Calculated properties

| crystal | system | functional | remark | log10 uptake-rate ratio, Ru(0001) over SiOCH, at 150 °C (lower bound) | log10 uptake-rate ratio, Ru(0001) over SiOCH, at 250 °C (lower bound) | log10 uptake-rate ratio, Ru(0001) over SiOCH, at 350 °C (lower bound) | upper bound for the uptake rate on Ru(0001) relative to that on SiOCH, as log10, at 150 °C | upper bound for the uptake rate on Ru(0001) relative to that on SiOCH, as log10, at 250 °C | upper bound for the uptake rate on Ru(0001) relative to that on SiOCH, as log10, at 350 °C |
|---|---|---|---|---|---|---|---|---|---|
| adsorbate-free Ru(0001) against model SiOCH (methylated a-SiO2, 2.8 Si-bound CH3 and 1.4 OH per square nanometre) | initial uptake of (1-ethyl-1,4-cyclohexadiene)(ethylbenzene)ruthenium after the inhibitor 3-hexyne (100 Pa; a layer with a one-molecule gap in each cell wherever it stays), precursor at 10 Pa | transition-state theory on rev-vdW-DF2//r²SCAN+rVV10 (no better than guessing on published processes) | this method missed its lab check on sticking probabilities; first steps on ideal surfaces, not a film's selectivity; one patch of a glass that a learned potential made; the limits are for a further step that takes 1 s or no time; the slab may have a lower form; this approach missed its lab check on selectivity; uptake on Ru(0001) is rough; uptake on SiOCH may be too low | -41.1 | -32.8 | -27.2 | -38.6 | -28.2 | -21.8 |